formula, symmetry, case, theory, average Ir 4f7/2 screening shift [eV]
Ac3RuIr2Sn3, P-62m, element: Ir, r²SCAN, 0.23